Computed values

Within DFT-PBEsol, Mo3Al2Si4 in C2 is found to have a magnetic moment of 0.00 μB per atom.
Within DFT (r2SCAN), TiRu4Al3 in I4/mmm is found to have a magnetic moment of 0.00 μB per atom.
Ba8Ta7TcO16N8 in P4mm was studied in DFT (r2SCAN), where its magnetic moment equals 0.00 μB per atom.
Within HSE06+D3, K3BiO3 in I-43m is found to have a magnetic moment of 0.00 μB per atom.
Nb8Ni2PdSb4 in I-42m was studied in DFT (r2SCAN), where its magnetic moment equals 0.00 μB per atom.
CoMo3Sb4O4F36 in P1 was studied in r²SCAN+U+rVV10 (remark: the magnetic order is undecided), where its magnetic moment equals 0.06 μB per atom.
ZrBe2 in P6/mmm was studied in r²SCAN+rVV10, where its magnetic moment equals 0.00 μB per atom.
Within r²SCAN+rVV10, zinc gallium telluride in I-42m is found to have a magnetic moment of 0.00 μB per atom.
Sc5Ti3N8 in R-3m was studied in r²SCAN+rVV10, where its magnetic moment equals 0.00 μB per atom.
C15 ScAl2 was studied in DFT (r2SCAN), where its magnetic moment equals 0.00 μB per atom.
Within r²SCAN+U, manganostibite (Mn7SbO8(AsO4)) (remark: the magnetic order is undecided) is found to have a magnetic moment of 0.24 μB per atom.
CaPtSi in P21/c was studied in DFT (r2SCAN), where its magnetic moment equals 0.00 μB per atom.
In26AsN27 in F-43m was studied in r²SCANh, where its magnetic moment equals 0.00 μB per atom.
Within r²SCAN+rVV10, magnesium orthostannate in Imma is found to have a magnetic moment of 0.00 μB per atom.
Within r²SCAN+rVV10, Ti3Al2O in P4132 is found to have a magnetic moment of 0.00 μB per atom.
Within DFT (r2SCAN), Ti7Pt3 in C2/m is found to have a magnetic moment of 0.00 μB per atom.
Within DFT (r2SCAN), La3Zn2 in I4/mmm (remark: the magnetic order is undecided) is found to have a magnetic moment of 0.10 μB per atom.
Within hybrid DFT (HSE06), magnesium metaphosphate in C2/c is found to have a magnetic moment of 0.00 μB per atom.
TiV2O4 in Fd-3m was studied in r²SCANh, where its magnetic moment equals 0.00 μB per atom.
Within r²SCAN+rVV10, potassium tetrathionate in Cc is found to have a magnetic moment of 0.00 μB per atom.
Ta5Si3N in P63/mcm was studied in DFT-PBEsol, where its magnetic moment equals 0.00 μB per atom.
Ga2SiTe in I-42d was studied in HSE06+D3, where its magnetic moment equals 0.00 μB per atom.
antiperovskite La3InO in Pm-3m was studied in r²SCAN+rVV10, where its magnetic moment equals 0.00 μB per atom.
Zr3GaC2 in P63/mmc was studied in DFT (r2SCAN), where its magnetic moment equals 0.00 μB per atom.